First-principles data

crystal	system	functional	remark	result
hydroxylated monoclinic HfO2(001) surface carrying 7.6 bridging OH per nm²	ordered monolayer of the aminosilane C14H16F17NSi (O-H* + R-SiMe2(NMe2) → O-SiMe2R* + HNMe2, R = 1H,1H,2H,2H-perfluorodecyl), packing density 2.53 molecules/nm², 2 per supercell	rev-vdW-DF2	not checked against measurements	reaction energy per molecule relative to the uncoated surface and gas-phase molecules (negative = favorable) -1.33 eV; area-normalized reaction energy with respect to the uncoated substrate and the vapor (negative values favorable) -3.4 eV/nm²
CH4 adsorbed on α-cristobalite SiO2(101) with 4.9 Cl per nm²	coverage 0.61 per nm², intact	r²SCAN+rVV10	-	shortest nonbonded C···Cl distance between adsorbate C and surface Cl 3.53 Å; largest C-H bond length change upon adsorption 0.001 Å